First-principles data

cubic RbAgF3 in Pm-3m, +0.5% uniaxial strain along [111] / LDA / lowest ω_opt(Γ) (< 0 if imaginary): 73.11 cm-1
BaCaTi2O6 in Pmm2 / PBE / lowest ω_opt(Γ) (< 0 if imaginary): 113.3 cm-1 / average electronic part of the relative permittivity: 5.363 / long-wavelength index of refraction (isotropic average): 2.316